compound; case; theory; remark; C_Q(¹⁷O) [MHz]; EFG tensor asymmetry
amorphous In2O3; "O atom (bonded to 4 In; to 3 In without the defect; 2.72 Å from the defect) at an O vacancy (charge +2; the missing O was bonded to 4 In; nearest metals In at 2.3 Å, In at 2.5 Å, In at 2.5 Å, In at 2.7 Å and In at 3.7 Å)"; r2SCAN; "such values missed their lab check; a learned potential made the glass"; -2.31; 0.50